Calculated properties

Be on Si's site in 3C-SiC (F-43m) (3C polytype, charge 0, spin 1, about C2v symmetry, nucleus: Si with 4 C at 1.87 to 1.90 Å, 1.87 Å from the atom with the most spin, mean of 2 alike) was studied in r²SCAN on HSE06 geometries, where its net spin on the atom (in its Voronoi cell) equals 0.005 electrons. gaseous n-C4H10 (name: butane) was studied in binary-encounter-Bethe (BEB) theory on G0W0 levels//ωB97X-D3(BJ) (remark: not checked against measurements), where its electron-impact ionization rate coefficient (Maxwellian electrons, kT = 2 eV) equals 1.5e-16 m³/s, its electron-impact ionization rate coefficient (Maxwellian electrons, kT = 3 eV) equals 1.7e-15 m³/s, its electron-impact ionization rate coefficient (Maxwellian electrons, kT = 5 eV) equals 1.3e-14 m³/s and its electron-impact ionization rate coefficient (Maxwellian electrons, kT = 10 eV) equals 7.8e-14 m³/s. The complex formed by a zinc atom occupying a gallium lattice site and a zirconium atom occupying a gallium lattice site in β-Ga2O3 (charge +1, spin 1/2, on the Ga site with 4 O at a mean 1.84 Å and the Ga site with 6 O at a mean 2.00 Å, about C1 symmetry, nucleus: Ga with 4 O at 1.81 to 1.90 Å, 1.9 Å from the atom with the most spin) was studied in hybrid DFT (HSE06) (remark: the isotropic part lacks core polarization), where its isotropic ⁶⁹Ga hyperfine coupling a equals -61.4 MHz and its axial ⁶⁹Ga hyperfine coupling b (A∥ = a + 2b) equals -0.92 MHz. A C atom (bonded to 3 H and N; one of 4 alike) of intact adsorbed W(NtBu)2(NMe2)2 on bare Cu(111) (coverage 0.67 per nm²) was studied in r²SCAN on r²SCAN+rVV10 geometries, where its Bader charge of C (ground state) equals 0.28 e, its Bader charge of C (with the core hole, counting its charge) equals -0.80 e and its adsorbate's gain of Bader electrons with the core hole (which overstates the charge transfer) equals 0.53. Within r²SCAN+rVV10//rev-vdW-DF2, the reaction Mo(C6H6)(CO)3* → Mo(cyclo[CCHCHCHCHCH])(CO)3* + H* on Mo(110) precovered with 11.4 O per nm² (in-plane cell area 1.75 nm²) (remark: the same calculation in rev-vdW-DF2 missed its lab check on clean surfaces' barriers; the layer has a lower arrangement that the search missed; the layer rearranges into a higher form than its reference, and a lower one may exist; any barrier to entering the layer is left out) is found to have an energy of the transition state relative to the gas-phase reactant of -0.48 eV. grain boundary diffusion of Zn along the Σ5 (310)[001] symmetric tilt grain boundary in fcc Rh was studied in DFT (r2SCAN) (remark: this method missed its lab check), where its activation energy including any defect formation (along [001]) equals 2.11 eV. Within HSE06 (partly with r²SCAN force constants) + T-matrix and Boltzmann transport, an iridium atom occupying an aluminum lattice site in AlN (q = -1, S = 3/2, n_def = 1×10²⁰ cm⁻³, without phonon–carrier scattering, orientational average) (remark: the same calculation in r2SCAN missed its lab check on dopants that give free carriers; the defect's scattering is probably a little low; leaves out scattering by the defect's spin or reorientation) is found to have a lattice thermal conductivity at 300 K (with only the defect's force-constant change) of 167 W/(m K). O_i in the interfacial region of Al2O3 on Si(001) (0.7 Å into the Si from interface 2, the lower (001) face of Si against Al2O3, bonded to 2 Si at charge 0) was studied in HISS (remark: one site in one model; shallow levels aren't counted), where its stable charge across the gap of Si equals 0.00 e. SiGe (F-43m) with Be on 1.56% of the Ge sites (3.7×10²⁰ cm⁻³) (ordered alloy, periodic array of neutral dopants, at the undoped r2SCAN lattice, no spin-orbit coupling) was studied in DFT (r2SCAN) (remark: not checked against measurements), where its Fermi level below the valence band edge (undoped host with as many holes in jellium) equals 0.295 eV. An F atom (bonded to B, and to Hf of the surface) of intact adsorbed BF3 on aminated (001)-oriented monoclinic HfO2 with surface densities of 3.8 nm⁻² for bridging NH2 and 3.8 nm⁻² for bridging OH (at a coverage of 0.95/nm²) was studied in r²SCAN+rVV10 (remark: the surface is metastable, as it has a lower form), where its bond length F-B equals 1.45 Å, its bond length F-Hf (to the surface) equals 2.46 Å and its height above the adsorbate-free surface's top heavy atom equals 0.7 Å. Within HSE06-D3(BJ)//r²SCAN+rVV10 with a ωB97M-V cluster correction, the etch step (*O)3SiCl + H2O(g) → (*O)2SiCl(OH) + *OH (H2O breaking the Si-O back bond) on α-cristobalite SiO2(101) with 4.9 Cl per nm² (1.63 nm² cell) (remark: not checked against measurements) is found to have an adsorption energy before reaction (negative if bound) of -0.19 eV and a reaction energy (from the separated reactants to the product) of -0.02 eV. Within DFT (r2SCAN), diffusion of Th within the plane of the Σ3 (112)/[1-10] symmetric tilt GB of FCC Ir (remark: this method missed its lab check) is found to have a migration barrier of the pair of substitutional Th and a vacancy on Ir sites (along [1-10]) of 2.73 eV and a migration barrier of the pair of substitutional Th and a vacancy on Ir sites (along [11-1]) of 3.57 eV. a lone Zn ad-atom directly on InAs(110), with no layer in between was studied in r²SCAN+rVV10, where its distance to the nearest As atom (at its lowest site) equals 2.54 Å, its height above the clean surface's outermost atom (at its lowest site) equals 0.65 Å, its Bader charge (at its lowest site) equals 0.21 e and its magnitude of its Hirshfeld spin moment (at its lowest site) equals 0.00 μB. Within transition-state theory with Eckart tunneling on r²SCAN-D4//ωB97X-D3(BJ), the oxidative addition reaction IrCl3 + CH3CH2I → Ir(C2H5)Cl3I in the gas phase (remark: the same calculation in ωB97M-V missed its lab check on rates; part of the path wasn't followed, so the barrier may be higher; needs a change of spin, so may be far slower; another path, which needs no crossing of spins, may set the rate; overstated, as the saddle lies below the reactants; may be far slower at low pressure; strong spin-orbit coupling is left out; backside and radical paths weren't searched) is found to have a log10 of the rate constant in cm³ molecule⁻¹ s⁻¹ (100 °C, singlet path, high-pressure limit) of -11.3, a log10 of the rate constant in cm³ molecule⁻¹ s⁻¹ (200 °C, singlet path, high-pressure limit) of -12.3, a log10 of the rate constant in cm³ molecule⁻¹ s⁻¹ (300 °C, singlet path, high-pressure limit) of -12.9 and a log10 of the rate constant in cm³ molecule⁻¹ s⁻¹ (400 °C, singlet path, high-pressure limit) of -13.3. The complex formed by a fluorine atom occupying an oxygen lattice site and a nitrogen atom occupying an oxygen lattice site in θ-Al2O3 (C2/m) (charge +1, spin 1/2, on the O site with 3 Al at a mean 1.83 Å and the O site with 3 Al at a mean 1.79 Å, about C1 symmetry, nucleus: Al with 3 O at 1.75 to 1.79 Å and 1 N at 1.84 Å, 1.84 Å from the atom with the most spin) was studied in r²SCAN on HSE06 geometries, where its quadrupole coupling eQVzz/h of ²⁷Al equals 5.05 MHz and its net spin on the atom (in its Voronoi cell) equals 0.001 electrons. Within ωB97M-V/SMD//B3LYP-D4, the first transition state in the wet etching of SiO2 by F⁻(aq), modeled as Si-O bond breaking in the Si(OH)2F-OSiH3 cluster (no further explicit waters, etchant at 1 mol/L, associative path; at this point: Si-F forms) is found to have a Si-O Wiberg bond order (bond to the leaving group) of 0.72, an intrinsic atomic orbital charge on the central Si of 2.00 e, an intrinsic atomic orbital charge on the leaving O of -1.02 e and a Si-F Wiberg bond order (forming bond) of 0.08. Within hybrid DFT (HSE06), the complex formed by substitutional beryllium and substitutional tin in C (Fd-3m) (charge -1, spin 1/2, about C3v symmetry, nucleus: Be with 6 C at 1.62 to 2.06 Å and 1 Sn at 1.96 Å, part of the defect and with the most spin) is found to have a net p spin on the atom (in its PAW sphere) of 0.133 electrons. A metal with a share of the trapped electrons at an O vacancy (charge 0) in amorphous In-Ga-Zn oxide (In:Ga:Zn = 3:2:1) was studied in LAK ΔSCF on r²SCAN geometries (remark: not checked against measurements; a learned potential made the glass; some sites aren't minima in HSE06; some sites include a lasting rearrangement of the glass), where its core-level Ga 2p binding-energy shift (relative to its element's mean in the defect-free film, mean over 19 sites where that is Ga) equals -0.50 eV, its core-level Ga 2p binding-energy shift (relative to its element's mean in the defect-free film, lowest of 19 sites where that is Ga) equals -0.80 eV, its core-level Ga 2p binding-energy shift (relative to its element's mean in the defect-free film, highest of 19 sites where that is Ga) equals -0.04 eV and its scatter (1σ) of the core-level Ga 2p binding-energy shift (over 19 sites where that is Ga) equals 0.20 eV. Within RPBE//r²SCAN+rVV10, the reaction In(NH2)* + F* + NH3(g) → In(NH2)2* + HF(g) at a top In atom (originally bonded to 3 O and 3 F) on fluorinated (111) surface of cubic bixbyite In2O3, 3.4 F atoms/nm² (surface area of 1.78 nm² per cell) (remark: not checked against measurements) is found to have a reaction energy of the ligand's uptake of 0.86 eV. The complex formed by a copper atom occupying a gallium lattice site and a nitrogen atom occupying an arsenic lattice site in GaAs (energetically preferred configuration in each charge state) was studied in DD-r²SCAN (remark: the spin is unsure), where its relaxation volume (charge 0) equals -33.4 Å³, its slope of the formation energy with tensile biaxial strain in the (001) plane (charge 0) equals 179 meV/%, its slope of the formation energy with tensile strain under uniaxial stress along [110] (charge 0, minimum over orientations) equals 58 meV/% and its slope of the formation energy with tensile strain under uniaxial stress along [110] (charge 0, maximum over orientations) equals 118 meV/%. An O atom (bonded to 4 Zn; 3.82 Å from the defect) at interstitial H (charge +1; as a hydroxyl; nearest metals In at 2.5 Å, In at 2.7 Å, In at 2.8 Å, Zn at 2.9 Å and Zn at 3.1 Å) in non-crystalline In–Ga–Zn oxide with [In]:[Ga]:[Zn] = 2:1:3 was studied in DFT (r2SCAN) (remark: such values missed their lab check; a learned potential made the glass), where its quadrupole coupling C_Q of ¹⁷O equals 2.43 MHz and its field-gradient asymmetry η equals 0.53. Intact adsorbed Hf(NMe2)4 on distorted cubic TaN(100) without adsorbates (at a coverage of 0.65/nm²) was studied in r²SCAN on r²SCAN+rVV10 geometries (remark: the thin slab distorts; the surface is metastable, as it has a lower form), where its work function with the adsorbate equals 2.42 eV. The band of the Si-H stretch of SiH bonded to three Si (one mode per cell) beside the reacting site before the step SiH2Cl2(g) → SiH2Cl* + Cl* (at two neighbouring top atoms (bare Si and bare Si)) on otherwise H-covered Si(111) (1.2 nm² cell) was studied in DFT (PBEsol), where its mean length of the stretching bonds equals 1.508 Å. Within HSE06 (partly with r²SCAN force constants) + T-matrix and Boltzmann transport, Cu on B's site in BN (F-43m) (charge -1, 1 unpaired electron, no free-carrier scattering, 1e20 defects/cm³) (remark: the same calculation in r2SCAN missed its lab check on dopants that give free carriers; the defect's scattering is probably a little low; leaves out scattering by the defect's spin or reorientation; rough, as its electronic state depends on the k-points; the force constants are rough) is found to have a lattice thermal conductivity at 300 K (with only the defect's force-constant change) of 347 W/(m K).